| crystal | case | theory | remark | result |
|---|---|---|---|---|
| gas-phase addition Mo((CH3)3CN)2Cl2 + CH3OH → Mo((CH3)3CNH)((CH3)3CN)(CH3O)Cl2 | - | PBE0-D3(BJ)//ωB97X-D3(BJ) | not checked against measurements | reaction enthalpy at 298 K -52.3 kJ/mol |
| gas-phase oxidative addition Rh(MeCp) + HBr → RhH(MeCp)Br | - | ωB97M-V//ωB97X-D3(BJ) | this method missed its lab check on transition metals' reaction enthalpies | reaction enthalpy at 298 K -206.8 kJ/mol; Gibbs energy of reaction at 100 °C and 1 bar -149.0 kJ/mol; Gibbs energy of reaction at 200 °C and 1 bar -133.0 kJ/mol; Gibbs energy of reaction at 300 °C and 1 bar -116.9 kJ/mol; Gibbs energy of reaction at 400 °C and 1 bar -100.9 kJ/mol |
| gas-phase abstraction by CH3 from Ru(cymene)(chd), giving Ru(cyclo[C(CH(CH3)2)CHCHC(CH2)CHCH])(chd) and CH4 | chd: 1,3-cyclohexadiene, cymene: p-cymene | PBE0-D3(BJ)//ωB97X-D3(BJ) | the same calculation in ωB97M-V missed its lab check on transition metals' reaction enthalpies | reaction enthalpy at 298 K -59.2 kJ/mol |
| the gas-phase oxidative addition Pt(CH3)2(cod) + HBr → PtH(CH3)2(cod)Br | cod: 1,5-cyclooctadiene | r2SCAN-D4//ωB97X-D3(BJ) | the same calculation in ωB97M-V missed its lab check on transition metals' reaction enthalpies; the path may end in a higher isomer of the product | reaction enthalpy at 298 K -33.1 kJ/mol |
| protolytic elimination of HCl from MoCl4 + CH3CH2OH to form Mo(CH3CH2O)Cl3 in the gas phase | - | r2SCAN-D4//ωB97X-D3(BJ) | the same calculation in ωB97M-V missed its lab check on transition metals' reaction enthalpies | reaction enthalpy at 298 K 8.2 kJ/mol |
| metathesis reaction MoHCl3 + SiH4 → MoH2Cl2 + SiH3Cl in the gas phase | - | CCSD(T)//ωB97X-D3(BJ) | not checked against measurements | reaction enthalpy at 298 K 60.7 kJ/mol |
| the gas-phase protolysis SiH2I2 + HN(CH3)2 → SiH2IN(CH3)2 + HI | - | PBE0-D3(BJ)//ωB97X-D3(BJ) | - | reaction enthalpy at 298 K 10.7 kJ/mol |
| gas-phase abstraction from SiH2I2 by SiCl3 to form SiH2I and SiCl3I | - | PBE0-D3(BJ)//ωB97X-D3(BJ) | - | reaction enthalpy at 298 K 0.2 kJ/mol |
| the gas-phase protolysis RuOF4 + HN(CH3)2 → RuO(N(CH3)2)F3 + HF | - | PW6B95-D3(BJ)//ωB97X-D3(BJ) | the same calculation in ωB97M-V missed its lab check on transition metals' reaction enthalpies | reaction enthalpy at 298 K -112.3 kJ/mol |
| abstraction reaction NH2 + Cu(Me-amd) → NH3 + Cu(CH3NC(CH3)NCH2) (gas phase) | Me-amd: N,N'-dimethylacetamidinate | PW6B95-D3(BJ)//ωB97X-D3(BJ) | the same calculation in ωB97M-V missed its lab check on transition metals' reaction enthalpies | reaction enthalpy at 298 K -123.3 kJ/mol |
| gas-phase reaction CHCCHCCO → CHCCCCO + H | - | r2SCAN-D4//PBE0-D3(BJ) | - | reaction enthalpy at 298 K 309.8 kJ/mol |
| the gas-phase oxidative addition Rh(hfac)(CO) + CH3OH → RhH(CH3O)(hfac)(CO) | hfac: hexafluoroacetylacetonate | r2SCAN-D4//ωB97X-D3(BJ) | the same calculation in ωB97M-V missed its lab check on transition metals' reaction enthalpies | reaction enthalpy at 298 K -65.9 kJ/mol |
| the gas-phase oxidative addition RhH(CO)3 + CH3OH → RhH2(CH3O)(CO)3 | - | PW6B95-D3(BJ)//ωB97X-D3(BJ) | the same calculation in ωB97M-V missed its lab check on transition metals' reaction enthalpies | reaction enthalpy at 298 K 86.6 kJ/mol |
| abstraction reaction GeH4 + Br → GeH3 + HBr in the gas phase | - | PW6B95-D3(BJ)//ωB97X-D3(BJ) | - | reaction enthalpy at 298 K -6.7 kJ/mol |
| gas-phase Al(CH3CH(CH3)O)(CH3)Cl + HCl → Al(CH3CH(CH3)O)Cl2 + CH4 | - | PBE0-D3(BJ)//ωB97X-D3(BJ) | - | reaction enthalpy at 298 K -141.4 kJ/mol |
| gas-phase abstraction from Ga(C2H5)3 by CH3 to form Ga(C2H4)(C2H5)2 and CH4 | - | PBE0-D3(BJ)//ωB97X-D3(BJ) | - | reaction enthalpy at 298 K -67.1 kJ/mol |
| the gas-phase oxidative addition RuCl4 + N2H4 → Ru(NH2)2Cl4 | - | PW6B95-D3(BJ)//ωB97X-D3(BJ) | the same calculation in ωB97M-V missed its lab check on transition metals' reaction enthalpies; a ground state's spin is unsure; spin-contaminated; a species has a lower, rearranged form; the path may end in a higher isomer of the product | reaction enthalpy at 298 K -10.5 kJ/mol |
| protolytic cleavage of a ligand from SnCl4 by HN(CH3)2 yielding Sn(N(CH3)2)Cl3 and HCl in the gas phase | - | r2SCAN-D4//ωB97X-D3(BJ) | - | reaction enthalpy at 298 K 62.6 kJ/mol |
| the gas-phase ligand exchange Ga(CH3)3 + GeH4 → GaH(CH3)2 + GeH3CH3 | - | CCSD(T)//ωB97X-D3(BJ) | not checked against measurements | reaction enthalpy at 298 K 6.5 kJ/mol |
| gas-phase protolysis Hf(N(CH3)2)3Cp + HI → Hf(N(CH3)2)2CpI + HN(CH3)2 | - | PBE0-D3(BJ)//ωB97X-D3(BJ) | the same calculation in ωB97M-V missed its lab check on transition metals' reaction enthalpies | reaction enthalpy at 298 K -114.8 kJ/mol |
| gas-phase reaction Mo(MeCp)(CO)(NO) + Si(OH)(CH3)(OSiH3)2 → MoH(OSi(CH3)(OSiH3)2)(MeCp)(CO)(NO) | second reactant: a molecular model of a silanol beside a methyl; surface modeled: a low-k organosilicate | r2SCAN-D4//ωB97X-D3(BJ) | not checked against measurements; the path may end in a higher isomer of the product | reaction enthalpy at 298 K -135.4 kJ/mol |
| metathesis reaction GeH2Cl2 + BH3 → GeH3Cl + BH2Cl in the gas phase | - | r2SCAN-D4//ωB97X-D3(BJ) | not checked against measurements | reaction enthalpy at 298 K -32.3 kJ/mol |
| metathesis reaction MoOCl4 + Ga(CH3)3 → MoO(CH3)Cl3 + Ga(CH3)2Cl in the gas phase | - | PW6B95-D3(BJ)//ωB97X-D3(BJ) | not checked against measurements | reaction enthalpy at 298 K -62.5 kJ/mol |
| silylation channel of the gas-phase RuOF4 + SiH2Cl2 reaction leading to RuO(SiHCl2)F3 + HF | - | ωB97M-V//ωB97X-D3(BJ) | not checked against measurements; a species has a lower, rearranged form | reaction enthalpy at 298 K -107.7 kJ/mol; Gibbs energy of reaction at 100 °C and 1 bar -106.0 kJ/mol; Gibbs energy of reaction at 200 °C and 1 bar -104.9 kJ/mol; Gibbs energy of reaction at 300 °C and 1 bar -103.9 kJ/mol; Gibbs energy of reaction at 400 °C and 1 bar -102.9 kJ/mol |
| protolytic cleavage of a ligand from RhCl3 by CH3CH(CH3)OH yielding Rh(CH3CH(CH3)O)Cl2 and HCl in the gas phase | - | PBE0-D3(BJ)//ωB97X-D3(BJ) | the same calculation in ωB97M-V missed its lab check on transition metals' reaction enthalpies; a ground state's spin is unsure | reaction enthalpy at 298 K 4.3 kJ/mol |
| the gas-phase ligand exchange Ti(CH3)Cl3 + SiH3N(CH3)2 → Ti(N(CH3)2)(CH3)Cl2 + SiH3Cl | - | ωB97M-V//ωB97X-D3(BJ) | not checked against measurements | reaction enthalpy at 298 K 7.0 kJ/mol; Gibbs energy of reaction at 100 °C and 1 bar 7.2 kJ/mol; Gibbs energy of reaction at 200 °C and 1 bar 7.6 kJ/mol; Gibbs energy of reaction at 300 °C and 1 bar 8.2 kJ/mol; Gibbs energy of reaction at 400 °C and 1 bar 8.7 kJ/mol |
| protolytic elimination of H2 from GeH2(OCH3)2 + CH3OH to form GeH(OCH3)3 in the gas phase | - | PW6B95-D3(BJ)//ωB97X-D3(BJ) | - | reaction enthalpy at 298 K -36.6 kJ/mol |
| gas-phase protolysis Ti(N(CH3)2)4 + (CH3)3CNH2 → Ti((CH3)3CNH)(N(CH3)2)3 + HN(CH3)2 | - | PBE0-D3(BJ)//ωB97X-D3(BJ) | the same calculation in ωB97M-V missed its lab check on transition metals' reaction enthalpies | reaction enthalpy at 298 K 4.6 kJ/mol |
| protolytic cleavage of a ligand from Sn(CH3)4 by CH3C(O)OH yielding Sn(CH3C(O)O)(CH3)3 and CH4 in the gas phase | - | PW6B95-D3(BJ)//ωB97X-D3(BJ) | - | reaction enthalpy at 298 K -95.3 kJ/mol |
| the gas-phase abstraction Rh(EtCp)(chd) + Br → Rh(cyclo[C(CH2CH2)CHCHCHCH])(chd) + HBr | chd: 1,3-cyclohexadiene | PBE0-D3(BJ)//ωB97X-D3(BJ) | the same calculation in ωB97M-V missed its lab check on transition metals' reaction enthalpies | reaction enthalpy at 298 K 49.8 kJ/mol |
| metathesis reaction WO2Cl2 + GeH4 → WH(O)2Cl + GeH3Cl in the gas phase | - | PW6B95-D3(BJ)//ωB97X-D3(BJ) | not checked against measurements | reaction enthalpy at 298 K 63.6 kJ/mol |
| protolytic elimination of CH4 from SiH(CH3)2(OH) + H2O to form SiH(CH3)(OH)2 in the gas phase | - | PBE0-D3(BJ)//ωB97X-D3(BJ) | - | reaction enthalpy at 298 K -106.3 kJ/mol |